Au (Fm-3m), Al on Au's site at the 1/2⟨110⟩ 60° dislocation, Burgers vector 1/2⟨110⟩, line along ⟨110⟩, glide plane (111), one defect per 8.7 Å of line / DFT-PBEsol / nearest-neighbor distance of Al at the dislocation core 2.67 Å / Löwdin charge on Al at the dislocation core -0.88 e / separation between the most favourable binding site and the centre of the dislocation core 3.5 Å / excess Voronoi volume of its most stable site in the clean dislocation core -1.3 %